compound & space group & case & functional & remark & result \\
\hline
Cs2SrF4 & I4/mmm & at 4 GPa & hybrid DFT (HSE06) & without LO-TO splitting & top zone-centre optical mode 428 cm-1 \\
Co₂IrLa & C2/m & - & PBEsol+DMFT & - & maximum long-time d-shell magnetic moment in the paramagnetic phase 0.762 μ_B; highest instantaneous on-site magnetic moment of the d electrons 1.592 μ_B; quasi-particle mass in units of the bare band mass 2.097 \\